Calculated properties

compound & case & functional & remark & core-level In 3d5/2 binding-energy shift (relative to the substrate's own line) [eV] & initial-state part of the In 3d5/2 shift (relative to the substrate's own line) [eV] & final-state (screening) part of the In 3d5/2 shift (relative to the substrate's own line) [eV] \\
\hline
bare, unpassivated amorphous InGaZnO4 & surface In atom (bonded to 4 O, and to F of the adsorbate; 1.2 Å below the adsorbate-free surface's top heavy atom) beside intact adsorbed SiF4, adsorbed at a surface density of 0.86 × 10¹⁴ per cm² & r²SCAN ΔSCF on r²SCAN+rVV10 geometries & its lab check passed, but had no case like this; one small patch, and a learned potential made the glass & 0.51 & 0.28 & 0.23 \\